Computed values

formula & symmetry & functional & result \\
\hline
Ba$_2$Ag$_2$Cu$_2$Se$_3$S & #8 & HSE06 & mean distance from Se to its nearest neighbour 2.298 Å; mean distance from S to its nearest neighbour 2.176 Å \\
Au$_4$C$_6$Se$_5$S & #1 & PBEsol & mean distance from Se to its nearest neighbour 1.927 Å \\
Ba$_2$Sc$_2$Cu$_2$TeSe$_5$ & #38 & r2SCAN & mean distance from Se to its nearest neighbour 2.442 Å \\
Sn$_2$SiSeS$_3$ & #8 & HSE06 & mean distance from Se to its nearest neighbour 2.322 Å; mean distance from S to its nearest neighbour 2.114 Å \\
KYSiSe4 & P21 & HSE06 & mean distance from Se to its nearest neighbour 2.261 Å \\
Li$_2$BaSiSSe$_3$ & #8 & PBEsol & mean distance from Se to its nearest neighbour 2.285 Å \\
NiC2N2Se2 & C2/m & r2SCAN+rVV10 & mean distance from Se to its nearest neighbour 1.798 Å \\
Cs$_4$CrSe$_3$S & #8 & HSE06 & mean distance from Se to its nearest neighbour 2.348 Å; mean distance from S to its nearest neighbour 2.177 Å \\